Simulation summary

GaMe3 adsorbed on a free monolayer of MoSe2, undissociated, 0.66 molecules/nm² by r2SCAN+rVV10 → shortest bond from adsorbate Ga to surface Se 3.10 Å